Simulation summary

At the r²SCAN+rVV10 level, La-doped tetragonal (P42/nmc) ZrO2 with La on 6.25% of cation sites and compensating vacancies on 1.56% of O sites (epitaxially strained to the (111) plane of the polar phase at +1% biaxial strain, in its own lowest-energy orientation, single Zr30La2O63 SQS) shows an effective coordination number of La of 7.6, an average first-shell bond length of La of 2.439 Å, an effective coordination number of Zr of 6.4, an average first-shell bond length of Zr of 2.150 Å, an effective coordination number of O of 3.2 and an average first-shell bond length of O of 2.160 Å.
According to r²SCAN+rVV10//rev-vdW-DF2, the reaction PH2* → PH* + H* on Mo/N-terminated β-Mo2N(001) (remark: the same calculation in rev-vdW-DF2 missed its lab check; the saddle is mainly another motion than the bond's breaking) has an activation energy from the adsorbed reactant of 0.03 eV.
At the ωB97M-V/SMD//B3LYP-D4 with no outer waters level, aqueous [Bi(OH)4]⁻ (seesaw, singlet) shows an orbital energy of the HOMO of -8.910 eV, an E(LUMO) (may correspond to a diffuse state) of 1.061 eV, a ΔE_solv (continuum model) of -347.2 kJ/mol and a μ (center-of-mass origin) of 10.18 D.
At the r²SCAN+rVV10//rev-vdW-DF2 level, splitting of chemisorbed Mo(OH)Cl4 into adsorbed MoOCl4 and a hydrogen adatom on Si-terminated Mo3Si(110) (remark: this method puts whole depositions too far uphill) shows a reaction energy relative to isolated adsorbed species, without coadsorbate interactions of 0.21 eV.
According to r2SCAN, an O atom (neighbours Ga at 1.86 Å (which has 4 O), Zn at 1.94 Å (4 O), Ga at 2.03 Å (4 O); 2.26 Å from the defect) at an O vacancy holding two H (charge +1; as one H on metal and a hydroxyl; the missing O was bonded to 3 Ga; nearest metals Ga at 1.8 Å, Ga at 1.9 Å, Ga at 2.3 Å, Zn at 2.8 Å and Ga at 3.0 Å) in non-crystalline Ga-Zn oxide of metal composition Ga:Zn = 5:1 (remark: not checked against measurements; a learned potential made the glass; this form is never the stable one in HSE06) has a ¹⁷O isotropic hyperfine coupling constant of -86.0 MHz, a ¹⁷O HFC tensor principal value of least magnitude of -72.0 MHz, a ¹⁷O HFC tensor principal value of intermediate magnitude of -73.0 MHz and a largest-magnitude principal value of the ¹⁷O hyperfine tensor of -112 MHz.
According to r²SCAN-D4//ωB97X-D3(BJ), gaseous PdO(OH)⁻ (triplet, anion of: hydroxooxopalladium) (remark: the singlet is spin-contaminated, so the true gap is probably about twice this) has an electronic energy of the singlet state with respect to the triplet state of 0.32 eV.
At the harmonic transition-state theory on r²SCAN+rVV10//rev-vdW-DF2 level, the reaction AlCl2I* → AlCl2* + I* on Al-terminated Al3Ti(110) (remark: the same calculation in rev-vdW-DF2 missed its lab check on barriers) shows a log10 k_fwd (s⁻¹) at 200 °C of 11.7, a log10 k_fwd (s⁻¹) at 300 °C of 11.9, a log10 k_fwd (s⁻¹) at 400 °C of 12.0, a log10 of the reverse rate constant in s⁻¹ at 300 °C, per site at unit coverages of 11.7 and a log10 of the probability of reaction per surface impingement from the gas at 300 °C of 0.0.
At the r²SCAN+rVV10 level, the etch step (*O)2Si(CH3)2 + HF(g) + HF(g) → (*O)2SiF(CH3) + CH4(g) + HF(g) (HF replacing CH3, with a second HF as the proton's relay) on a-SiO2 surface at a coverage of 4.1 Si-CH3 nm⁻² (Si site, starting coordination 2 O (1.64, 1.65 Å) + 2 C (1.84, 1.85 Å), rupture of the 1.85 Å bond, lateral cell area 1.45 nm²) (remark: not checked against measurements; may include the release of crowding strain; one patch of a glass that a learned potential made; one site of one small amorphous model) shows a reaction energy from separated reactants to separated products of -1.66 eV and an energy of the adsorbed products relative to the separated reactants of -2.24 eV.
According to r²SCAN+rVV10, individual Sb atom on a free-standing 1H-MoS2 membrane with a defect cut from its upper face by removing one Mo and three S atoms bonded to it (at the transition state for crossing the sheet) has a structural deformation energy of the sheet of 1.96 eV.
At the r2SCAN level, an O atom (bonded to 3 In and 1 Ga; 3.96 Å from the defect) at interstitial H (charge -1; as H on metal; nearest metals Zn at 1.6 Å, Zn at 1.9 Å, In at 2.5 Å, Zn at 2.7 Å and In at 2.8 Å) in amorphous InGaZnO4 (cooled at 3 K/ps) (remark: such values missed their lab check; a learned potential made the glass; usually not the lowest form at this charge; includes a lasting rearrangement of the glass) shows a ¹⁷O quadrupole coupling C_Q (eQV_zz/h) of 2.42 MHz and an asymmetry parameter of the nuclear quadrupole interaction of 0.54.
According to PBEsol ΔSCF on r²SCAN+rVV10 geometries, a C atom (bonded to 3 H and Si; C-Si 1.90 Å) of intact adsorbed SiMe4 on 0.25 ML O(hcp)/Ru(0001)-(2×2) (adsorbate coverage of 0.99 per nm²) (remark: not checked against measurements) has a core-level C 1s binding-energy shift (relative to C bonded to 3 H and Si in gaseous SiMe4, after adding the adsorbate-free surface's work function) of -1.03 eV.
According to ωB97M-V//ωB97X-D3(BJ), dissociative electron attachment to gas-phase MoClI yielding MoI⁻ + Cl (remark: not checked against measurements) has a thermochemical reaction threshold ΔE(0 K) of 2.46 eV.
According to LAK + Landauer transport, the Σ97 (5 5 12)[1-10] symmetric tilt grain boundary in bcc Mo (remark: the same calculation in r2SCAN missed its lab check) has a resistance-area product of 0.775 fΩ m², an electron reflection coefficient R (mean) of 47.4 % and an area-normalised Landauer conductance, G/A of 0.6119 ×10¹⁵ S/m².
According to r²SCAN+rVV10, a free-standing (101) film of 6 cation layers cut from tetragonal (P42/nmc) HfO2 (indexed on a 3.6 × 3.6 × 5.2 Å cell, bare, doped with 1 Y for Hf and 1 interstitial H per 45 Å² cell, dopants in the outermost cation layer) (remark: not checked against measurements; the doped film is only metastable; the k-mesh can miss a band edge) has an IP (surface near the dopants) of 5.69 eV, an ionization energy (IE) on the side opposite the dopants of 7.16 eV, an EA (surface nearest the dopants) of 1.10 eV, an E_EA at the face opposite the dopant side of 2.56 eV and a calculated band gap (counting any surface states) of 4.60 eV.
At the ωB97X-D3(BJ) level, the encounter complex for gas-phase conversion of RhCl(CO)2 and Zn(C2H5)2 into Rh(C2H5)(CO)2 and Zn(C2H5)Cl by ligand exchange (in the singlet electronic state) shows a Mayer bond order of the longer additional Rh-H bond between the two reactants of 0.16 and a Σq_Hirshfeld (atoms of reactant 1) of 0.05 e.
At the rev-vdW-DF2 level, gaseous Ga(C11H22N3Si2)(Me)2 (C11H22N3Si2 has SMILES C[Si](C)(C)[N-]c1cccc(N[Si](C)(C)C)n1) (from the crystal with space group P21/c, 4 formula units per primitive cell, hypothetical packing copied from the Al analogue) shows a μ of 2.89 D, an average Ga-N bond distance of 2.048 Å and an average Ga-C bond distance of 1.972 Å.
At the r2SCAN level, interstitial Ni in monoclinic HfO2 (P21/c) (charge 0) (remark: such values missed their lab check) shows an initial-state chemical shift of the oxygen 1s binding energy for one atom 3.0 Å from the centre of the defect, referenced to the perfect lattice of 0.09 eV and an initial-state chemical shift of the oxygen 1s binding energy for one atom 3.2 Å from the centre of the defect, referenced to the perfect lattice of 0.04 eV.
According to ωB97M-V//ωB97X-D3(BJ), gaseous CuHF (name: fluorohydridocopper) (remark: not checked against measurements) has an IP_vert of 12.13 eV, an ionization energy (adiabatic, cation rearranged) of 7.10 eV, an electron affinity at the fixed neutral geometry of 2.90 eV, an electron affinity E(optimized neutral) − E(optimized anion) of 2.96 eV and an E(neutral) − E(anion) at the anion's equilibrium geometry of 3.06 eV.
At the RPBE level, a pseudomorphic Ir overlayer on Au(111) (remark: the same calculation in r2SCAN+rVV10 missed its lab check on wetting) shows a wetting energy per atom for monolayer 1 (relative to unstrained bulk metal, negative if wetting is favorable) of 1.56 eV, an incremental formation energy per atom of layer 2 vs. unstrained bulk metal of 0.12 eV, an incremental formation energy per atom of layer 3 vs. unstrained bulk metal of 0.22 eV, a Δγ = (E_ML/sub − E_sub − N E_bulk)/A of 3.28 J/m2, a monolayer binding energy per adatom, relative to atoms in vacuum, for the first ML (> 0 if bound) of 4.97 eV and an energy per atom for the first ML to go subsurface, under the outermost substrate layer of -0.48 eV.
According to rev-vdW-DF2, Al(CH3) adsorbed on Al/Ni-terminated NiAl(110) (supercell area of 0.94 nm²) has a Φ(θ = 1.1 nm⁻²) of 4.53 eV, a mean Bader charge per adsorbate at 1.1 per nm² of 0.85 e, a Φ(θ = 2.1 nm⁻²) of 4.38 eV, a mean Bader charge per adsorbate at 2.1 per nm² of 0.91 e, a Φ(θ = 3.2 nm⁻²) of 4.27 eV and a mean Bader charge per adsorbate at 3.2 per nm² of 0.85 e.
According to ωB97M(2)//PBE0-D3(BJ), the gas-phase reaction GeCpMe3 → GeCpMe2 + Me has a ΔH_diss(298 K) of the bond of 340.3 kJ/mol.
According to transition-state theory on r²SCAN+rVV10, the reaction O-H* + MoOF4 → O-MoOF3* + HF on amorphous MoO3 with 4.1 × 10¹⁴ OH/cm² (model of Mo native oxide) (1.46 nm² supercell, gas pressure 10 Pa) (remark: this method missed its lab check on sticking probabilities; a lower path may exist; from a constrained structure, not a true saddle; one patch of a glass that a learned potential made; with estimated vibrations) has an Arrhenius activation energy for reaction from the adsorbed state (250 °C) of 0.65 eV, a log10 A (s⁻¹), reaction from the adsorbed state, 250 °C of 13.0, a log10 of the forward rate constant from the adsorbed state (s⁻¹) at 250 °C of 6.7 and a log10 of the reactive sticking coefficient at 250 °C of -2.7.
At the ωB97M-V/SMD//B3LYP-D4 level, the reaction of HCl with Ga(OH)2(H2O)–AsH2 (model compound for GaAs) that cleaves the Ga–As linkage in aqueous solution (3 additional explicit water molecules, 1 M preassociated etchant, direct pathway without adduct formation) (remark: this method missed its lab check; includes the metal's uptake of water; the metal may hold too few waters) shows a ΔG of the reactant complex vs. separated reactants (25 °C) of -30.0 kJ/mol, a free energy of TS1 (H transfer) relative to isolated reactants at 25 °C of 36.3 kJ/mol, a ΔG(intermediate) vs. separated reactants (bond intact, no new ligand on the metal except H2O, 25 °C) of 5.1 kJ/mol, a Gibbs energy of the second transition state relative to the separated reactants (Ga-Cl forms and Ga-As breaks, 25 °C) of 7.8 kJ/mol and a free energy of the product complex with respect to the isolated reactants at 25 °C of -38.3 kJ/mol.
According to harmonic transition-state theory on RPBE//rev-vdW-DF2, the reaction Al(N(CH3)2)(CH3)* → Al(CH3)* + N(CH3)2* on W(110) has a log10 k_fwd (s⁻¹) at 200 °C of 9.7, a log10 k_fwd (s⁻¹) at 300 °C of 10.2, a log10 k_fwd (s⁻¹) at 400 °C of 10.5 and a log10 of the reverse rate constant in s⁻¹ at 300 °C, per site at unit coverages of 7.6.
At the RPBE//rev-vdW-DF2 level, the reaction SiClF* → SiF* + Cl* on Si/Ti-terminated C54-TiSi2(131) (axes a < b < c) (remark: no saddle was found on the path) shows an energy barrier of the proposed pathway from the adsorbed reactant of 0.01 eV.
According to r2SCAN, interstitial hydrogen in amorphous indium gallium zinc oxide (In:Ga:Zn = 2:3:1) (averaged across samples, E_F at the CBM, relative to half the H2 energy) (remark: a learned potential made the glass; not checked against measurements) has an E_form (q = +1, most stable site) of -1.20 eV and a formation energy of the charge -1 defect at its most stable site, with only hydrides counted in the -1 state of 0.73 eV.
At the rev-vdW-DF2 level, an antiparallel PtS2 homobilayer with the stacking sequence AbC CbA (+2% equibiaxial strain, bottom-up stacking notation, uppercase anions) (remark: not checked against measurements; sensitive to the choice of valence shells) shows an E_tot − E_tot(AbC AcB stacking) of 120.87 meV per unit cell and a d_int (distance between the layers' facing atomic planes) of 3.647 Å.
At the ωB97M(2)//PBE0-D3(BJ) level, the gas-phase reaction SiH2I2 + HF → SiH2FI + HI shows a molar enthalpy of reaction, Δ_rH_m, at 298 K of -51.5 kJ/mol.
At the RPBE level, a trivalent carbon defect bonded to three silicon atoms near the interface of SiO2 on the polar faces of 4H-SiC (0.8 Å into the 4H-SiC from interface 2, the C face, (000-1), of 4H-SiC against SiO2, total charge 0, reaction: C-H + HCl → C-Cl + H2) (remark: one path at one site in one model; not checked against measurements) shows an E_a,fwd of 6.28 eV, a reverse barrier of 3.71 eV and an E_FS − E_IS of 2.56 eV.
According to rev-vdW-DF2, a 3-atom Cu cluster on monolayer 1T-HfS2 (lowest form found, unreacted with the surface) (remark: the same calculation in r2SCAN+rVV10 missed its lab check; a cluster changed between flat and heaped in this method; the flat form isn't level) has an energy released per atom when isolated adatoms aggregate into the cluster (positive if exothermic) of -0.26 eV, a reaction energy for cluster(N) → cluster(N−1) + isolated adatom, all adsorbed of -0.15 eV, a formation energy per atom with respect to bulk metal of 1.27 eV and a per-atom atomisation energy of the adsorbed cluster into gas-phase atoms, leaving the clean slab of 2.33 eV.
At the HISS level, a complex of a N vacancy and Sc incorporated on the Ga sublattice in wurtzite gallium mononitride (No. 186) (total magnetic moment 0 μB for q = +3 and 1 μB for q = +2, metastable configuration at q = +2) (remark: the pair isn't bound at some charges; one vibration describes it poorly; such values missed their lab check) shows a Huang–Rhys factor on the q = +3 potential energy surface, starting from the q = +2 structure of 38, an effective phonon energy ħΩ in charge state +3, along the +3/+2 configuration coordinate of 27 meV, a Huang–Rhys factor on the q = +2 potential energy surface, starting from the q = +3 structure of 45, an effective phonon energy ħΩ in charge state +2, along the +3/+2 configuration coordinate of 21 meV and an emission FWHM at 0 K for electron capture in charge state +3 of 0.35 eV.
According to r²SCAN+rVV10 on rescaled rev-vdW-DF2 geometries, Ge in place of one Co atom 2.1 Å below the Al/Co-terminated CoAl(110) surface (remark: the same calculation in rev-vdW-DF2 missed its lab check on pure metals; the slab may have a lower magnetic state; metastable, as a structure with a displaced host atom lies over 1 eV lower) has a formation energy of substitutional Ge on the Co site, referenced to solid Ge and ferromagnetic solid Co of 1.77 eV and an E_seg (vs. equivalent site 4.1 Å deep, negative when this site is preferred) of -1.07 eV.